1. one K atom inserted into an a-C:H network containing 36% hydrogen, total cell charge 0, mean over cells of the lowest-energy site: r2SCAN (remark: not checked against measurements; the glass is a bond-switching model; the glass settled further in some cells; charge or spin leaves the guest in some cells; an electronic state is unsure) formation energy with μ_K = E(bulk K) 0.09 eV, solution energy relative to a free potassium atom -0.76 eV
2. titanium disilicide (#70), Rh substituting for Ti (RhTi), element-rich limits at μi = μi(pure element) or where a vacancy formation energy reaches zero, other compounds neglected: PBEsol on r2SCAN geometries (remark: not checked against measurements) solution energy of Rh under Ti-rich conditions, relative to bulk Rh 0.58 eV, solution energy of Rh under Si-rich conditions, relative to bulk Rh -1.43 eV
3. a-BN with sp² hybridization, one N2 molecule, most favorable site in one cell, center to nearest glass atom 3.23 Å before insertion, shortest contact after insertion 3.07 Å for N–B: PBE0-D3(BJ) on r2SCAN+rVV10 geometries (remark: not checked against measurements; the glass is a bond-switching model; for the intact gas, which may also react with the glass) binding energy of the dissolved species in the host (free gas as zero, negative if bound) -0.34 eV
4. MoC (P-6m2), Ru on Mo's site, rich limits set by the pure elements or spontaneous vacancies, ignoring other compounds: PBEsol on r2SCAN geometries (remark: not checked against measurements) solution energy of Ru under Mo-rich conditions, relative to bulk Ru 0.93 eV, solution energy of Ru under C-rich conditions, relative to bulk Ru 0.48 eV
5. single interstitial Al atom in a-Pd₈₀Si₂₀, inserted into the largest voids, then relaxed, average over sites: PBEsol on r2SCAN geometries (remark: not checked against measurements; a learned potential made the glass) formation energy with μ_Al = E(bulk Al) -1.45 eV
6. copper dialuminide (#140), O in an interstitial position (Oᵢ), preferred site, O with 4 Al nearest neighbors, H₂O as O source and H₂ as by-product: RPBE on rescaled r2SCAN geometries (remark: not checked against measurements) solution energy E_sol excluding zero-point energy -0.90 eV, impurity solution energy after r2SCAN zero-point correction -1.11 eV
7. single interstitial Sn atom in a-AlN, q = +2, EF = Eg/2 above the VBM, average of the lowest-energy sites of all cells: DD-PBE0 on r2SCAN geometries (remark: not checked against measurements; a learned potential made the glass; the glass settled further in some cells) solution energy relative to a free tin atom -0.55 eV
8. rhodium silicide (#62), N trapped at a vacancy of Si, N coordinated by 2 Si and 3 Rh, vacancy formation energy included, N from NH₃ releasing H₂, removed Si referenced to elemental Si: r2SCAN (remark: not checked against measurements) solution energy E_sol excluding zero-point energy 5.00 eV, zero-point-corrected energy of solution ΔE_sol 4.55 eV
9. diniobium nitride (#162), Mo substituting for Nb (MoNb): RPBE on r2SCAN geometries (remark: not checked against measurements) solution energy of Mo relative to bulk Mo and bulk Nb 0.99 eV
10. titanium mononitride (#225), Mn substituting for N (MnN), element-rich limits at μi = μi(pure element) or where a vacancy formation energy reaches zero, other compounds neglected: r2SCAN (remark: not checked against measurements) solution energy of Mn under Ti-rich conditions, relative to bulk Mn 5.19 eV, solution energy of Mn under N-rich conditions, relative to bulk Mn 7.41 eV
11. zirconium mononitride (#225), Mo substituting for Zr (MoZr), element-rich limits at μi = μi(pure element) or where a vacancy formation energy reaches zero, other compounds neglected: r2SCAN (remark: not checked against measurements) solution energy of Mo under Zr-rich conditions, relative to bulk Mo 2.81 eV, solution energy of Mo under N-rich conditions, relative to bulk Mo 0.59 eV
12. titanium silicocarbide (#194), Co substituting for Si (CoSi): RPBE on r2SCAN geometries (remark: not checked against measurements) solution energy of Co relative to bulk Co and bulk Si 1.17 eV
13. densified amorphous SiO₂ network, one triplet O2 molecule, guest in the most stable position of one cell, its centre 2.47 Å from the nearest atom of the empty glass, nearest guest–host pair O–O at 2.65 Å: r2SCAN+rVV10 (remark: not checked against measurements; the glass is a bond-switching model; the search can miss sites where the gas takes an electron or reacts) binding energy of the dissolved species in the host (free gas as zero, negative if bound) 0.06 eV, change in zero-point energy on dissolution 0.04 eV
14. single interstitial Cu atom in a-La₂Si₂O₇, q = +1, EF = Eg/2 above the VBM, average of the lowest-energy sites of all cells: HSE06 on r2SCAN geometries (remark: not checked against measurements; a learned potential made the glass; the glass settled further in some cells) solution energy relative to a free copper atom -2.55 eV
15. an extra Cu atom in densified amorphous SiO2, charge -1, Fermi level at mid-gap, mean over cells' lowest sites: PBEsol on r2SCAN geometries (remark: not checked against measurements; the glass is a bond-switching model) formation energy with μ_Cu = E(bulk Cu) 3.97 eV, solution energy relative to a free copper atom -0.11 eV
16. Ta₂O₅ (amorphous), one H2O molecule, most favorable site in one cell, center to nearest glass atom 2.45 Å before insertion, shortest contact after insertion 1.88 Å for H–O: r2SCAN on r2SCAN+rVV10 geometries (remark: not checked against measurements; a learned potential made the glass; for the intact gas, which may also react with the glass) binding energy of the dissolved species in the host (free gas as zero, negative if bound) -0.69 eV
17. single interstitial Ru atom in a-HfAl₂O₅, total cell charge 0, mean over cells of the lowest-energy site: r2SCAN (remark: not checked against measurements; a learned potential made the glass; the glass settled further in some cells) formation energy with μ_Ru = E(bulk Ru) 3.47 eV, solution energy relative to a free ruthenium atom -2.80 eV
18. single interstitial P atom in a-Ta₃₆Si₁₄N₅₀, inserted into the largest voids, then relaxed, average over sites: RPBE on r2SCAN geometries (remark: not checked against measurements; a learned potential made the glass; the glass settled further at some sites) formation energy with μ_P = E(bulk P) 0.52 eV
19. Ti5Si3 (P63/mcm), Ni on Si's site: r2SCAN (remark: not checked against measurements; a lower electronic state may exist) solution energy of Ni relative to bulk Ni and bulk Si 1.79 eV
20. single interstitial Cu atom in a-HfO₂, q = +2, EF = Eg/2 above the VBM, average of the lowest-energy sites of all cells: HSE06 on r2SCAN geometries (remark: not checked against measurements; a learned potential made the glass; the glass settled further in some cells) solution energy relative to a free copper atom -1.99 eV
21. tantalum mononitride (#189), O trapped at a vacancy of Ta, minimum-energy V_Ta site, O neighbors: 3 Ta + 6 N, incl. E_f(V_Ta), μ_O from O₂(g), μ_Ta from elemental Ta: r2SCAN (remark: not checked against measurements) solution energy E_sol excluding zero-point energy 0.56 eV, zero-point-corrected energy of solution ΔE_sol 0.62 eV
22. single interstitial Ga atom in a-Si₃N₄, q = +2, EF = Eg/2 above the VBM, average of the lowest-energy sites of all cells: HSE06 on r2SCAN geometries (remark: not checked against measurements; a learned potential made the glass; the guest binds to a flaw of the glass in some cells; the glass settled further in some cells; charge or spin leaves the guest in some cells) solution energy relative to a free gallium atom -0.79 eV
23. amorphous SiC:H with a hydrogen content of 42 at.% (simulation cell Si₄₀C₄₄H₆₀), one Ar atom, most favorable site in one cell, center to nearest glass atom 2.14 Å before insertion, shortest contact after insertion 2.22 Å for Ar–H: r2SCAN+rVV10 (remark: not checked against measurements; the glass is a bond-switching model) binding energy of the dissolved species in the host (free gas as zero, negative if bound) 0.35 eV, change in zero-point energy on dissolution 0.03 eV
24. single interstitial Al atom in a-Cu₅₀Ta₅₀, inserted into the largest voids, then relaxed, average over sites: PBEsol on r2SCAN geometries (remark: not checked against measurements; a learned potential made the glass) formation energy with μ_Al = E(bulk Al) -0.25 eV, solution energy at the transition state of the lowest-barrier hop (bulk Al reference) 0.84 eV